First-principles data

crystal & space group & system & theory & near-Fermi-level density of states (DOS, window half-width ≈ 0.4 eV) [states/eV per atom] \\
\hline
Mo2P3As & Cm & neutral As vacancy, 36-atom cell & DFT-r2SCAN & 0.299 \\